Simulation summary

Calculations on polar o-Hf$_{0.5}$Zr$_{0.5}$O$_{2}$ co-doped on the cation sublattice with Mg (6.25%) and W (6.25%) (σ = 0, one Hf$_{14}$Zr$_{14}$Mg$_{2}$W$_{2}$O$_{64}$ SQS supercell, coherent polarization reversal with polar/spacer layer exchange) with r2SCAN (remark: not checked against measurements) yield an E$_{reversed}$ − E$_{initial}$ (dopants fixed in place) of 4.3 meV per formula unit and a ½ΔP on switching, c-axis component of 50.4 μC cm⁻².
Calculations on polar Pca2₁ Hf$_{0.5}$Zr$_{0.5}$O$_{2}$ with cation-site Al and anion-site H fractions of 3.12% and 1.56% respectively (σ = 0, one Zr$_{16}$Hf$_{15}$AlO$_{63}$H SQS supercell, coherent polarization reversal with polar/spacer layer exchange) with PBEsol (remark: not checked against measurements) yield an E$_{reversed}$ − E$_{initial}$ (dopants fixed in place) of 16.1 meV per formula unit and a ½ΔP on switching, c-axis component of 51.8 μC cm⁻².